Simulation summary

DFT (PBEsol) gives randomly distributed substitutional F on C sites in TaC (space group Fm3̄m) (6% of C sites, equivalent to 2.9 per 100 total lattice sites) a shortest F–F distance of 2.45 Å, a minimum F–C nearest-neighbor distance of 2.77 Å, a minimum F–Ta nearest-neighbor distance of 2.13 Å, a shortest C–C distance of 3.03 Å, a minimum C–Ta nearest-neighbor distance of 2.02 Å and a shortest Ta–Ta distance of 2.86 Å.

r²SCAN+rVV10 gives a C atom (bonded to H, C and N, and to Ta of the surface; one of 2 alike) of intact adsorbed pyridine on clean c-TaN(100) with a distorted structure (θ = 0.65 nm⁻²) (remark: the thin slab distorts; the surface is metastable, as it has a lower form) a carbon–hydrogen bond length of 1.09 Å, a d_C-C of 1.37 Å, a carbon–nitrogen bond length of 1.41 Å, a C–Ta bond length to the surface of 2.77 Å and a height h above the top non-H atom of the adsorbate-free slab of 1.8 Å.

r2SCAN meta-GGA gives an In atom (bonded to 6 O; 3.87 Å from the defect) at an O vacancy holding two H (charge +2; as one H on metal and a hydroxyl; the missing O was bonded to 2 In and 1 Ga; nearest metals Ga at 1.9 Å, In at 2.0 Å, In at 2.3 Å, Ga at 3.3 Å and Zn at 3.6 Å) in InGaZnO₄ (amorphous, quench rate = 3 K/ps) (remark: not checked against measurements; a learned potential made the glass; without the cell's charged background, about 0.2 eV higher per unit of positive charge; with the core hole its sign may differ) an initial-state In 1s core-level binding energy shift relative to the In average in the defect-free film of 0.21 eV and an In 1s binding energy shift in the initial-state approximation, relative to the same atom without the defect of -0.04 eV.

ωB97X-D3(BJ) predicts that gaseous CS2 (name: carbon disulfide) has a zero-point energy of 0.195 eV.

scalar-relativistic ωB97M-V predicts that an isolated neutral B–Sc atom pair (lowest-lying state found, classical elastic scattering, repulsive part of the interaction, vs. relative kinetic energy) (remark: not checked against measurements) has a cross section for momentum transfer at an energy of 100 eV of 1.88 Å², a cross section for momentum transfer at an energy of 300 eV of 1.02 Å², a cross section for momentum transfer at an energy of 1000 eV of 0.415 Å² and a cross section for momentum transfer at an energy of 3000 eV of 0.159 Å².

r²SCAN-D4//PBE0-D3(BJ) predicts that the gas-phase reaction BiH3 + H2O → BiH2(OH) + H2 (remark: not checked against measurements) has a molar enthalpy of reaction, Δ_rH_m, at 298 K of 17.2 kJ/mol.

r2SCAN meta-GGA gives an In atom (bonded to 5 O and 1 H; to 6 O without the defect; 1.92 Å from the defect) at an O vacancy holding one H (charge -1; as H on metal; the missing O was bonded to 1 In, 2 Ga and 1 Zn; nearest metals Ga at 1.7 Å, Ga at 1.7 Å, Zn at 1.9 Å, In at 2.6 Å and Ga at 3.2 Å) in amorphous In-Ga-Zn-O (In:Ga:Zn = 1:3:6) (remark: such values missed their lab check, which had only other elements; a learned potential made the glass; metals trap two of the electrons, and in HSE06 such forms are almost never as stable as charge +1) a ¹¹⁵In quadrupolar coupling constant C_Q of -236 MHz and a ηQ of 0.51.

scalar-relativistic PBE0 gives an isolated pair of neutral Ga and Pt atoms (lowest electronic state found, relative to the separate atoms) (remark: not checked against measurements; lacks spin-orbit coupling, which matters here) an energy relative to the separated atoms at R = 1.6 Å of 7.401 eV, an energy relative to the separated atoms at R = 1.8 Å of -0.097 eV and an energy relative to the separated atoms at R = 2 Å of -2.799 eV.

r²SCAN+rVV10 gives a free-standing (001) film of 2 cation layers cut from polar orthorhombic (Pca21) ZrO2 (polar axis c, bare, faces named by its polarization as cut) (remark: not checked against measurements; the film left that phase as it relaxed, and what it became depends on the search; the k-mesh can miss a band edge) an IP of the P+ surface of 7.47 eV, an ionization energy (IE) at the face with negative polarization charge of 7.47 eV, an EA of the positively polarized surface of 3.06 eV, an electron affinity (negative polarization face) of 3.06 eV and a calculated energy gap (counting any surface states) of 4.41 eV.

transition-state theory on HSE06-D3(BJ)//r²SCAN+rVV10 gives the ligand transfer F* + SiCl2(CH3)2 → Cl* + SiFCl(CH3)2, which hands Cl to a top Ti atom (originally bonded to 4 O and 2 F) on fluorinated anatase TiO2(101), with 10.3 F per nm² (1.16 nm² cell) (remark: r2SCAN+rVV10 missed its lab check on barriers) a log10 of the rate per empty site in s⁻¹ for gas-phase reactant at 1 Torr crossing the barrier at 150 °C of -11.5, a log10 of the rate per empty site in s⁻¹ for gas-phase reactant at 1 Torr crossing the barrier at 250 °C of -9.2, a log10 of the rate per empty site in s⁻¹ for gas-phase reactant at 1 Torr crossing the barrier at 350 °C of -7.7, a log10(k/s⁻¹) from the adsorbed state at 150 °C of -4.8, a log10(k/s⁻¹) from the adsorbed state at 250 °C of -1.7 and a log10(k/s⁻¹) from the adsorbed state at 350 °C of 0.5.

DFT-LDA predicts that t-phase ZrO₂ (P42/nmc) with 12.5% Bi (cation-site basis) and 3.12% compensating O vacancies (O-site basis) (no applied stress, one SQS realization with cell contents Zr₂₈Bi₄O₆₂) (remark: the same calculation in r2SCAN+rVV10 missed its lab check) has an energy referenced to the polar Pca21 structure of -41.6 meV per formula unit.

PBE0-D3(BJ) gives the gas-phase reaction Ti(C6H6)2 → Ti(C6H6) + C6H6 (remark: not checked against measurements; a ground state's spin is unsure) a 298 K enthalpy of reaction of 302.2 kJ/mol and a reaction entropy change, ΔSr, at 298 K and 1 bar of 198 J/(mol K).

PBE0-D3(BJ)//ωB97X-D3(BJ) predicts that the gas-phase silylation Rh(acac)(cod) + Si2H6 → Rh(SiH3)(cod) + SiH3OC(CH3)(CHC(CH3)(O)) (acac: acetylacetonate, cod: 1,5-cyclooctadiene) (remark: not checked against measurements; a far lower saddle may exist) has a 298 K enthalpy of the transition structure for elementary step 2 of 2 on the singlet PES relative to infinitely separated reactants of 41.4 kJ/mol.

r²SCAN+rVV10 predicts that a surface Si atom (bonded to 3 O, and to C of the adsorbate; 1.7 Å below the adsorbate-free surface's top heavy atom) beside reacted GaMe (split into GaHO (with OH from the slab, with no bond to the surface) and CH3 (on Si)) on α-cristobalite SiO2(101) with 4.9 single silanols per nm² (coverage 0.61 per nm²) (remark: other products may be lower) has a min. Si-O bond distance of 1.62 Å, a longest Si–O bond length of 1.63 Å and a Si–C bond length to the adsorbate of 1.84 Å.

HISS gives a-In-Ga-Zn-O (In:Ga:Zn = 5:1:6) containing an H_i defect (162-atom model no. 3) (remark: a learned potential made the glass; not checked against measurements) a (+1/-1) CTL below the CBM (minimum-energy site for each charge, hydridic H only at -1) of -0.73 eV and a CTL (+1/-1) depth from the CBM, most stable site at each charge of -0.45 eV.

r²SCAN+rVV10 on rescaled r²SCAN geometries gives the H interstitial (Hᵢ) in MoC (space group P6̄m2) (p(H₂) = 1 bar, compound formation neglected) (remark: not checked against measurements) a log10 of the equilibrium concentration of dissolved H in atoms per host atom at 100 °C of -12.0, a log10 of the equilibrium concentration of dissolved H in atoms per host atom at 400 °C of -8.3 and a log10 of the equilibrium concentration of dissolved H in atoms per host atom at 800 °C of -6.6.

transition-state theory on rev-vdW-DF2//r²SCAN+rVV10 predicts that tetrakis(dimethylamido)hafnium adsorbed on a full inhibitor layer of benzaldehyde (bound by benzaldehyde → C7H5O* + ½ H2; 2.5 per nm²) on bare Ru(0001) surface (simulation cell cross-section 1.57 nm²) (remark: not checked against measurements; with estimated vibrations) has an Arrhenius desorption activation energy of the intact molecule at 250 °C of 0.67 eV, a log10 of the molecular desorption rate constant in s⁻¹ at 150 °C of 11.1 and a log10 of the molecular desorption rate constant in s⁻¹ at 250 °C of 12.7.

B3LYP-D4/C-PCM gives the second transition state in the aqueous cleavage of the Si-O bond of Si(OH)2F-OSiH3 (a cluster model of SiO2) by acid hydrolysis with H3O⁺ (4 further explicit waters, etchant at 1 mol/L, associative path; at this point: H transfer) a d(Si–O) for the bond to the leaving group of 1.657 Å and an imaginary frequency magnitude of 453 cm-1.

r²SCAN with HSE06 band edges predicts that a P atom occupying a Zn lattice site (P_{Zn}) in inverse spinel Zn₂SnO₄ (space group P4₁22) (4c Wyckoff site, 4 O neighbors, mean distance 1.99 Å) (remark: a further charge may be stable) has a maximum stable charge state of 3 e and a lowest stable charge state of 2 e.

r²SCAN + one-dimensional multiphonon theory with HSE06 coupling predicts that the Ge interstitial (Geᵢ) in diamond cubic Si (total spin moment of 1 μB in the +1 charge state and 0 μB in the 0 charge state, with a metastable structure in the 0 charge state) (remark: one charge is never the lowest (negative U); one vibration describes it poorly; from an extrapolated curve; such values missed their lab check badly, and real capture can be far faster) has a direct MPE hole capture cross section at 300 K (initial charge 0) of 1.3e-16 cm².

DFT (PBEsol) predicts that Ta at the Σ5 (210)[001] symmetric tilt grain boundary in bcc Mo (1.13 solute atoms per nm²) (remark: the same calculation in r2SCAN missed its lab check) has a most negative segregation energy among the sites, from the most stable site in bulk Mo (negative = attractive) of -0.13 eV.

HSE06 ΔSCF on r²SCAN+rVV10 geometries predicts that an In atom (in CH5InN; bonded to N and C, and to 3 N of the surface) of the adsorbed product of the step N-InMe2* + NH3 → N-InMe(NH2)* + CH4 (earlier: InMe3 binds at N-H and loses Me as CH4) on Si₃N₄(0001) (β phase, NH₂: 6.0 nm⁻², NH: 6.0 nm⁻²) (θ = 0.67 nm⁻²) (remark: not checked against measurements; the product may have lower forms) has an In 3d5/2 binding energy shift relative to In bonded to 3 C in gas-phase trimethylindium of -2.48 eV.

HSE06 on r²SCAN geometries gives an In atom (bonded to 5 O; to 6 O without the defect; 3.95 Å from the defect) at interstitial H (charge -1; as a hydroxyl; nearest metals Ga at 2.4 Å, Ga at 2.4 Å, Ga at 2.6 Å, In at 2.9 Å and In at 3.1 Å) in amorphous In-Ga-O with In:Ga = 1:1 (remark: such values missed their lab check, which had only other elements; a learned potential made the glass; it may ionize in a larger cell; metals trap two of the electrons, and in HSE06 such forms are almost never as stable as charge +1; includes a lasting rearrangement of the glass) a ¹¹⁵In quadrupolar coupling constant C_Q of -322 MHz.

HISS predicts that an O vacancy with added N near the interface of orthorhombic Hf0.5Zr0.5O2(100) on amorphous SiO2 (0.3 Å into the orthorhombic Hf0.5Zr0.5O2 from interface 1) (remark: one site in one model; not checked against measurements) has an energy gain on capture of a free N atom (positive if bound) without change of the charge state 0 of 5.24 eV, an energy gain on capture of a free N atom (positive if bound) without change of the charge state -1 of 8.13 eV, a binding energy (positive if bound) relative to a free N atom (Fermi level at mid-gap of orthorhombic Hf0.5Zr0.5O2) of 2.99 eV and a binding energy (positive if bound) relative to a free N atom (Fermi level at the CBM of orthorhombic Hf0.5Zr0.5O2) of 7.48 eV.